## RuNi3Al4 (P4/mmm)
PBEsol results
remark: without LO-TO splitting
highest phonon wavenumber at q = 0 (without LO–TO splitting): 423 cm-1